{"formula": "α-cristobalite SiO2(101) surface with a single-silanol density of 4.9 nm⁻²", "case": "reaction O-Si(OEt)3* → O-Si(OH)(OEt)2* + CH2=CH2 (alkene elimination; following O-H* + Si(OEt)4 → O-Si(OEt)3* + EtOH; the grafted Si is bonded to one O of the surface), 1.63 nm² surface cell", "xc": "RPBE//r2SCAN+rVV10", "remark": "not checked against measurements", "activation barrier [eV]": 2.02, "reverse barrier (from the adsorbed products) [eV]": 1.61}
{"formula": "H-terminated Si(111) with one H per top-layer Si atom", "case": "etch step (*Si)GeBr3 + H(g) → *Si• + GeHBr3(g) (H• breaking the last Ge-Si back bond, from the Ge side), 1.15 nm² surface cell", "xc": "rev-vdW-DF2//r2SCAN+rVV10", "remark": "r2SCAN+rVV10 missed its lab check on barriers; its electronic state is in doubt; semilocal DFT tends to lower or remove radicals' barriers; the saddle covers only a later part of the step", "activation barrier (from the start of the path) [eV]": 0.23, "overall barrier (largest rise from any state to a later one, desorption included) [eV]": 0.37}